DFT results

cubic C (carbon) (space group Fd-3m), substitutional Se impurity (Se_C), charge -1, spin 1/2, about Cs symmetry, nucleus: C with 3 C at 1.51 to 1.52 Å and 1 Se at 1.87 Å, 1.87 Å from the atom with the most spin, the higher in isotropic coupling's size of 2 such; PBEsol on HSE06 geometries (remark: this charge is never the stable one; probably depends on the cell's size); isotropic ¹³C hyperfine coupling a: 120 MHz; axial ¹³C hyperfine coupling b (A∥ = a + 2b): 6.87 MHz; net spin on the atom (in its Voronoi cell): 0.074 electrons
4H-carborundum, Ta substitutional on Si (Ta_Si), 4H polytype, charge -1, spin 1, on the quasi-cubic site of Si, about C3v symmetry, nucleus: C with 3 Si at 1.83 to 1.84 Å and 1 Ta at 2.07 Å, 2.07 Å from the atom with the most spin, mean of 3 alike; DD-PBE0 on HSE06 geometries (remark: rough, as it's sensitive to the k-mesh); isotropic ¹³C hyperfine coupling a: -4.90 MHz; axial ¹³C hyperfine coupling b (A∥ = a + 2b): 1.27 MHz